| formula | method | remark | result |
|---|---|---|---|
| fluorine ad-atom on a free-standing single sheet of hexagonal BN | rev-vdW-DF2 | not checked against measurements | neutral defect formation energy referenced to F2 gas -0.85 eV |
| an adatom of Cl on free-standing monolayer 1T-ZrS2 | r²SCAN+rVV10 | not checked against measurements | neutral defect formation energy referenced to Cl2 gas 0.38 eV |
| aluminum adatom on a free-standing trigonal-prismatic (2H) WS2 monolayer | rev-vdW-DF2 | depends on the cell's size; not checked against measurements | E^f[D^0] with fcc Al as the Al reservoir 2.13 eV |
| As_Se in free-standing monolayer 1T-PtSe2 | rev-vdW-DF2 | not checked against measurements | E_f^0 referenced to solid arsenic and solid selenium 0.96 eV |
| W_Mo in free-standing monolayer 2H-MoSe2 | HSE06 | not checked against measurements | neutral formation energy with elemental references body-centred cubic tungsten and molybdenum 0.35 eV |
| SH on Se's site in free-standing monolayer InSe | HSE06 | depends on the cell's size; not checked against measurements | formation energy when neutral (from α-S, H2 gas and solid Se) 1.50 eV |
| Ta_W–H_ad defect pair in a free-standing trigonal-prismatic (2H) WSe2 monolayer | r²SCAN+rVV10 | the same atoms are lower as another defect; not checked against measurements | formation energy when neutral (from bcc Ta, H2 gas and bcc W) -0.15 eV |
| an adatom of O on free-standing monolayer 1T-SnSe2 | r²SCAN+rVV10 | the same atoms are lower as another defect; not checked against measurements | neutral defect formation energy referenced to O2 gas -0.72 eV |